According to r2SCAN with spin–orbit coupling, conduction-band electrons in HfTi2O6 (C2/m) has a highest power factor over relaxation time (300 K) of 11 ×10¹⁰ W/(m K² s), a highest power factor over relaxation time (600 K) of 24 ×10¹⁰ W/(m K² s) and a highest power factor over relaxation time (900 K) of 33 ×10¹⁰ W/(m K² s).
According to hybrid DFT (HSE06), free holes in TbIrSi3 (I4mm) has a highest power factor over relaxation time (300 K) of 0.29 ×10¹⁰ W/(m K² s), a highest power factor over relaxation time (600 K) of 0.87 ×10¹⁰ W/(m K² s) and a highest power factor over relaxation time (900 K) of 1.2 ×10¹⁰ W/(m K² s).
At the r2SCAN with spin–orbit coupling level, holes in AgAlP2S6 (C2) shows a highest power factor over relaxation time (300 K) of 15 ×10¹⁰ W/(m K² s), a highest power factor over relaxation time (600 K) of 25 ×10¹⁰ W/(m K² s) and a highest power factor over relaxation time (900 K) of 28 ×10¹⁰ W/(m K² s).
At the HSE06 with spin–orbit coupling level, free holes in BaAuTeF (P4/nmm) shows a highest power factor over relaxation time (with a coefficient of at least 100 microvolt per K, 600 K) of 12 ×10¹⁰ W/(m K² s).
According to r2SCAN with spin–orbit coupling, holes in SrAg2O2 (I41/amd) has a highest power factor over relaxation time (300 K) of 8.7 ×10¹⁰ W/(m K² s), a highest power factor over relaxation time (600 K) of 16 ×10¹⁰ W/(m K² s) and a highest power factor over relaxation time (900 K) of 19 ×10¹⁰ W/(m K² s).
According to HSE06 with spin–orbit coupling, conduction-band electrons in tetragonal barium tungstate has a highest power factor over relaxation time (300 K) of 17 ×10¹⁰ W/(m K² s), a highest power factor over relaxation time (600 K) of 27 ×10¹⁰ W/(m K² s) and a highest power factor over relaxation time (900 K) of 27 ×10¹⁰ W/(m K² s).
According to r2SCAN with spin–orbit coupling, free holes in 3R-molybdenum sulfide selenide (remark: The undoped crystal's own electrons and holes change the coefficient by 10 μV/K or more up to 10¹⁸ per cm³ at 900 K, and the second set's often at heavier doping and lower temperature too. Those values hang on the gap, and on giving electrons and holes the same relaxation time. r2SCAN usually makes a gap too narrow. HSE06 gives these bands a gap of 1.34 eV) has a highest power factor over relaxation time (300 K) of 3.9 ×10¹⁰ W/(m K² s), a highest power factor over relaxation time (600 K) of 11 ×10¹⁰ W/(m K² s) and a highest power factor over relaxation time (900 K) of 21 ×10¹⁰ W/(m K² s).
According to r2SCAN with spin–orbit coupling, holes in Cu2HgO4 (I41/a) (remark: The undoped crystal's own electrons and holes change the coefficient by 10 μV/K or more up to 10²⁰ per cm³ at 600 K and up to 10²¹ at 900 K, and the second set's often at heavier doping and lower temperature too. Those values, of which some even have their sign reversed, hang on the gap, and on giving electrons and holes the same relaxation time. r2SCAN usually makes a gap too narrow. HSE06 gives these bands a gap of 1.58 eV) has a highest power factor over relaxation time (300 K) of 9.4 ×10¹⁰ W/(m K² s), a highest power factor over relaxation time (600 K) of 16 ×10¹⁰ W/(m K² s) and a highest power factor over relaxation time (900 K) of 19 ×10¹⁰ W/(m K² s).